Calculated properties

| crystal | space group | system | method | remark | result |
|---|---|---|---|---|---|
| Ru3V2 | I4/mmm, No. 139 | - | optB88-vdW | - | N(E) within ~0.4 eV of E_F 0.911 states/eV per atom |
| Cu5Mo | R-3c, No. 167 | neutral Cu vacancy (next to 9 Cu and 3 Mo), 36-atom cell, Cu-rich | r²SCAN+SOC | doubtful: it includes the strain energy of another functional's geometry | formation energy 1.44 eV |